[DFT-r2SCAN] Al₂HfO₅ [C2/c] (remark: doubtful): mean electron effective mass = 1.12 m_e
[EV93] PbMg₂H₆ [P4/mmm]: mean electron effective mass = 0.45 m_e
[DFT-PBEsol] BAl₄Sb₅ [Cm]: mean electron effective mass = 0.28 m_e
[DFT-HSE06] Sn₃SbO₄F₃ [R3]: mean electron effective mass = 1.45 m_e